{"formula": "InZnSc", "sg": "P6_3mc", "xc": "r²SCAN", "EFG tensor eigenvalue Vzz for Sc [×10²¹ V/m²]": -2.04, "EFG asymmetry parameter η at the Sc site": 0.00, "absolute value of the nuclear quadrupole coupling constant of scandium [MHz]": 10.8, "position of the highest-frequency peak in the scandium NQR spectrum [MHz]": 2.32, "EFG tensor eigenvalue Vzz for Zn [×10²¹ V/m²]": 2.18, "EFG asymmetry parameter η at the Zn site": 0.00}
{"formula": "InZr3", "sg": "I4/mmm", "xc": "r²SCAN", "imaginary part of the interband dielectric function at 3 eV": 17, "imaginary part of the interband dielectric function at 5 eV": 7.7}
{"formula": "ScZr5Rh6", "sg": "Cmmm", "xc": "r²SCAN", "plasma energy ħω_p [eV]": 5.63, "root-mean-square Fermi velocity [×10⁵ m/s]": 4.94, "resistivity–mean free path product (ρλ) [×10⁻¹⁶ Ω m²]": 8.09, "minimum unscreened plasma frequency [eV]": 5.34, "maximum plasma energy ħω_p [eV]": 5.78, "product of bulk resistivity and mean free path (ρ0λ) along the optimal axis [×10⁻¹⁶ Ω m²]": 7.89}
{"formula": "Ga5Pd2Y", "sg": "Immm", "xc": "r²SCAN", "remark": "metallic, and in good metals electrons carry most of the heat", "K/G": 3.29, "compressional wave velocity [km/s]": 4.40, "shear sound velocity [km/s]": 2.05, "Debye-averaged speed of sound [km/s]": 2.31, "Debye temperature (ΘD) [K]": 264, "minimal lattice thermal conductivity (k_min) [W/(m·K)]": 0.70}